Simulation summary

crystal; case; functional; remark; E_seg,min (from a bulk Ru substitutional site, negative if bound) [eV]
Cu at the (20-21)[1-210] symmetric tilt grain boundary of hcp Ru; one solute atom per 0.72 nm²; r2SCAN; this method missed its lab check; -0.58